Within r²SCAN+rVV10, HCl-adsorbed β-Ga$_{2}$O$_{3}$(010) (rearranged, initially clean, 5.1 molecules/nm²) (1.37 nm² cell) (remark: a rebuilt layer, which a real surface needn't reach; from a provisional projection) is found to have an initial-state average ICOHP of the back bonds to Ga left unbroken, for surface O that gains 1 added H neighbors of -5.88 eV and a bond-averaged ICOHP for intact back bonds from surface O with 1 added H to neighboring Ga, after modification of -5.49 eV.